Task: estimate the hybrid DFT (HSE06) result for a Si-on-Ga substitution in tetragonal Ag2InGaTe4 [I-4, tetragonal].
Answer: transition level above valence band (+1/0) 1.13 eV and transition level below conduction band (+1/0) 0.00 eV

Q: What does r2SCAN with HSE06 band edges give for a C-on-O substitution in orthorhombic BaNiO2 [Cmcm, orthorhombic] (remark: further charges may be stable)?
A: The transition level above valence band (0/-1) is 1.59 eV and the transition level below conduction band (0/-1) is 1.09 eV.

Q: What does DFT (r2SCAN) give for the (010) surface of Cu2GaSe2S [Cc] (ending in GaSeS over Cu)?
A: The work function is 5.32 eV.

Task: estimate the r2SCAN with HSE06 band edges result for Sn vacancy in BaGaSnH [P3m1] (in equilibrium with the phases into which the crystal would decompose).
Answer: formation energy with Fermi level at valence band top (charge +4) 2.90 eV, formation energy with Fermi level at valence band top (charge +3) 2.56 eV, formation energy with Fermi level at valence band top (charge +2) 2.06 eV, formation energy with Fermi level at valence band top (charge +1) 2.03 eV, formation energy with Fermi level at valence band top (charge 0) 2.09 eV and formation energy with Fermi level at valence band top (charge -1) 2.45 eV

Q: What does hybrid DFT (HSE06) give for the (110) surface of Ag2InGaSe4 [I-4] (ending in Se over AgIn, from the bulk band edges)?
A: The electron affinity is 4.80 eV.

Q: What does hybrid DFT (HSE06) give for a (10-12) slab of trigonal Sr3MnSn2O9 [P-3m1, trigonal] (top layer a half layer of O, then Sr3MnSn2O3, from the bulk band edges)?
A: The electron affinity is 4.90 eV.

Q: What does DFT (r2SCAN) give for the (100) surface of NbIr [P4/mmm] (ending in half a plane of Ir over Nb)?
A: The surface energy is 2.80 J/m².

Task: estimate the DFT (r2SCAN) result for a (10-10) slab of C14 ZrV2 (top layer Zr2V, then 2 V).
Answer: tensile surface stress averaged over directions 1.6 N/m

Q: What does DFT (r2SCAN) give for a (100) slab of cubic Laves phase YFe2 (top layer Y, then 2 Fe and, on the other side, top layer 2 Fe, then Y)?
A: The mean surface energy is 1.58 J/m² and the mean tensile surface stress averaged over directions is 0.9 N/m.

Task: estimate the r2SCAN+rVV10 with HSE06 band edges result for a S-on-O substitution in monoclinic C16H12K2O6 [P21/c, monoclinic] (position 4e, fractional coordinates 0.42, 0.24, 0.42, with the crystal's decomposition phases as atomic reservoirs) (remark: Its formation energy is below zero at every Fermi level, so either the crystal takes up this defect in bulk, or a competing phase that would limit it isn't listed).
Answer: formation energy with Fermi level at valence band top (charge +1) -0.07 eV and formation energy with Fermi level at valence band top (charge 0) -0.30 eV

Task: estimate the r2SCAN with HSE06 band edges result for a S-on-F substitution in hexagonal BaZn(BO3)F [P-6, hexagonal] (growth conditions most conducive to defect formation).
Answer: formation energy with Fermi level in mid gap 1.71 eV

Task: estimate the DFT (r2SCAN) result for a neutral Rh-site vacancy in monoclinic RhZn13 [C2/m, monoclinic] (Rh-rich limit).
Answer: unrelaxed formation energy 2.94 eV and change of net moment 0.0 μB